Computed values

Interstitial Au in monoclinic ZrO2 [P21/c] was studied in r²SCAN, where its shortest Au–O bond length, q = -1 equals 2.22 Å.